First-principles data

| compound | space group | method | result | expt. |
|---|---|---|---|---|
| lanthanum pentaphosphate (LaP₅O₁₄) | P1 | r²SCAN shifted to the HSE06 gap | refractive index at 589 nm at 52° to the c axis 1.57; refractive index at 589 nm at 38° to the c axis 1.58; index of refraction at 589 nm along a principal axis tilted 31° from a 1.59 | - |
| Sr2ScMoO6 | C2/m | r²SCAN+U shifted to the HSE06 gap | index of refraction at 589 nm along a principal axis tilted 31° from a 2.28; 589 nm refractive index along an indicatrix axis inclined at 28° to b 2.30; refractive index at 589 nm at 49° to the c axis 2.35 | - |
| Tl₂Cu₂MnBr₆ | C2/m | r²SCAN+U+rVV10 shifted to the HSE06 gap | refractive index at 589 nm at 3° to the c axis 2.18; refractive index n along [010] at λ = 589 nm 2.20; n(589 nm) for E ⊥ bc 2.22 | - |
| CsUVO₆ | P2₁/c | r²SCAN shifted to the HSE06 gap | refractive index at 589 nm for light polarized nearly perpendicular to the ab plane 1.97; refractive index n along [010] at λ = 589 nm 1.98; index of refraction at 589 nm along a principal axis tilted 6° from a 2.00 | refractive index = 2.79 (at 589 nm, greatest principal value, synthetic anhydrous analogue of margaritasite) |
| Hg₃HfTe₂F₆ | P3̄m1 | r²SCAN+rVV10 shifted to the HSE06 gap | ordinary-ray index of refraction at a wavelength of 589 nm 2.51; refractive index along the c axis at 589 nm 2.37 | - |
| C₉H₁₁ClFNPd | P1̄ | r²SCAN+rVV10 shifted to the HSE06 gap | index of refraction at 589 nm along a principal axis tilted 40° from a 1.63; 589 nm refractive index along an indicatrix axis inclined at 16° to b 1.91; refractive index at 589 nm at 34° to the c axis 1.99 | - |
| Li₃V₅O₈ | C2/m | r²SCAN+U shifted to the HSE06 gap | refractive index n along [010] at λ = 589 nm 0.95; refractive index at 589 nm at 54° to the c axis 0.98; index of refraction at 589 nm along a principal axis tilted 19° from a 2.35 | - |
| V₉O₁₇ | P1 | r²SCAN+U shifted to the HSE06 gap | 589 nm refractive index along an indicatrix axis inclined at 21° to b 2.34; index of refraction at 589 nm along a principal axis tilted 40° from a 2.49; refractive index at 589 nm at 52° to the c axis 2.77 | - |
| Li2Cu2TeO6 | C2/m | r²SCAN shifted to the HSE06 gap | refractive index along the c axis at 589 nm 1.80; n(589 nm) for E ⊥ bc 1.91; refractive index n along [010] at λ = 589 nm 2.13 | - |
| KTl2NdBr6 | R3 | r²SCAN+rVV10 shifted to the HSE06 gap | ordinary-ray index of refraction at a wavelength of 589 nm 1.96; refractive index along the c axis at 589 nm 1.92 | - |
| ordered BBr₀.₅Cl₂.₅ | Pm | r²SCAN+rVV10 shifted to the HSE06 gap | refractive index n along [010] at λ = 589 nm 1.56; refractive index at 589 nm at 29° to the c axis 1.76; index of refraction at 589 nm along a principal axis tilted 58° from a 1.79 | - |
| CuCr₂(P₂O₇)₂ | P2₁/c | r²SCAN+U shifted to the HSE06 gap | refractive index n along [010] at λ = 589 nm 1.68; 589 nm index of refraction with vibration direction approximately normal to (100) 1.68; refractive index at 589 nm at 9° to the c axis 1.72 | - |
| PtO2 | R-3m | r²SCAN+rVV10 shifted to the HSE06 gap | ordinary-ray index of refraction at a wavelength of 589 nm 3.00; refractive index along the c axis at 589 nm 2.28 | - |
| C₇H₇ClN₂ | Cc | r²SCAN+rVV10 shifted to the HSE06 gap | refractive index at 589 nm at 35° to the c axis 1.58; refractive index n along [010] at λ = 589 nm 1.95; index of refraction at 589 nm along a principal axis tilted 30° from a 2.01 | - |
| Sb₂CNH₃F₁₄ | P2₁/m | r²SCAN+rVV10 shifted to the HSE06 gap | refractive index along c* at a wavelength of 589 nm 1.43; index of refraction for a-polarized light (589 nm) 1.43; refractive index n along [010] at λ = 589 nm 1.44 | - |
| copper ultraphosphate (CuP₄O₁₁) | P1̄ | r²SCAN shifted to the HSE06 gap | 589 nm refractive index along an indicatrix axis inclined at 29° to b 1.56; index of refraction at 589 nm along a principal axis tilted 26° from a 1.57; refractive index at 589 nm at 47° to the c axis 1.59 | - |